Simulation summary

1. (100) BaAgBi surface (No. 129), film 7.5 angstroms in thickness: HSE theoretical band gap 0.58 eV
2. Hf3Zr2C2N3 (No. 107): HSE theoretical band gap 0.00 eV